First-principles data

DFT (PBEsol) gives an isolated sheet of boron nitride (isotropic in-plane strain of +0.75%) a computed band gap of 4.6 eV.
DFT (PBEsol) predicts that barium calcium tungsten oxide in #87 ((110)-plane biaxial strain: -1.5%) has an energy relative to the unstrained cell of 5.932 meV/atom and a mean in-plane stress, positive in tension of -4.304 GPa.
SCAN gives AuAg₄ in #166 (remark: doubtful: it includes the strain energy of another functional's geometry) an energy of formation of 0.0 eV/atom.
DFT (PBE) gives NaLiS2 in P63/mmc (+0.75% biaxial strain in the (0001) plane) a lattice constant a of 4.212 Å, a lattice constant c of 10.48 Å, a density of 1.940 g/cm³, a mean distance to the nearest neighbour of 2.458 Å, a shortest distance from Li to its first shell of neighbours of 2.658 Å and a longest distance from Li to its first shell of neighbours of 2.658 Å.
rSCAN gives Li2NbSe2 in P-4m2 (+2.4% biaxial strain in the (001) plane, other dimensions held) a density of states within about 0.2 eV of the Fermi level of 0.768 states/eV per atom, an energy relative to the unstrained cell of 7.176 meV/atom and a mean in-plane stress, positive in tension of 2.256 GPa.
HSE06 hybrid DFT predicts that Ga₃B₅N₆P₂ in #156 (in the unit cell of Al₃B₅N₆P₂) has a computed band gap of 0.0 eV.
DFT (PBEsol) gives Cs2MnS2 in Ibam (+2% uniaxial strain along [001]) a net moment of 1.0 μB/atom.
revPBE predicts that WAg in #65 has a computed band gap of 0.0 eV.
DFT-LDA gives Sn₂F₃I in #63 (-0.5% axial strain in the [100] direction) a hole mass (harmonic mean over directions) of 0.534 m_e, an energy relative to the unstrained cell of 0.133 meV/atom and a uniaxial stress, positive in tension of -0.406 GPa.
DFT (PBEsol) gives CaPd₂As₂ in #139 a density of states within about 0.2 eV of the Fermi level of 0.364 states/eV per atom, a Drude plasma energy (mean over directions) of 4.957 eV, a Drude plasma energy (in the basal plane) of 4.380 eV, a Drude plasma energy (along c) of 5.945 eV, a resistivity times mean free path, ρλ (mean over directions) of 14.14 10⁻¹⁶ Ω m² and a resistivity times mean free path, ρλ (in the basal plane) of 17.37 10⁻¹⁶ Ω m².
PET-OMat-S (machine-learned potential) predicts that Ba2FeNbO6 in P4/mmm (-3% biaxial strain in the (001) plane) (remark: not the ground state) has a volume of 14 Å³/atom.
DFT (PBE) predicts that CdMn5S6 in C2/m (remark: not the ground state) has a density of states within about 0.4 eV of the Fermi level of 0.547 states/eV per atom, a spin polarisation near the Fermi level of 13.32 % and a largest spin moment on one atom of 4.032 μB.
MACE-MPA-0 (machine-learned potential) predicts that Ce₂RuAlO₆ in #123 has a volume of 12 Å³/atom.
SevenNet-l3i5+D3(BJ) (machine-learned potential) gives gadolinium oxyselenide in #164 (+1.5% axial strain in the [0001] direction) an energy relative to the unstrained cell of 1.621 meV/atom and a uniaxial stress, positive in tension of 1.951 GPa.
DFT (PBEsol) gives lanthanum sesquioxide in #164 (in the unit cell of Y₂O₃) a lowest optical phonon at the zone centre (negative if imaginary) of 129.7 cm⁻¹, a mean electronic relative permittivity of 5.193, a long-wavelength refractive index (mean over directions) of 2.279 and a birefringence (extraordinary less ordinary index) of 0.000. In the lab, unstrained La2O3 (phase not stated) shows a refractive index of 1.88 (at 525 nm, approximate, for 500-550 nm).
MACE-MPA-0 (machine-learned potential) predicts that ordered Ba₀.₅Sr₀.₅HfO₃ in #44 (pressure: 20 GPa) has a volume of 13 Å³/atom.